DFT-r2SCAN gives Co$_{5}$MnTi$_{4}$ in P4/mmm, no. 123 a formation enthalpy of -0.4 eV per atom. PET-MAD-S 1.6 (machine-learned potential) predicts that the (11-20) surface of CsIF6 in R-3 (8.1 Å film) has a surface energy per unit area of 0.0 J/m^2.